DFT results

Task: estimate the DFT (PBEsol) result for Hf$_3$TiO$_8$ in I$\bar{4}$2m, No. 121 (under 16 GPa).
Answer: mean atomic volume 10.1 A^3/atom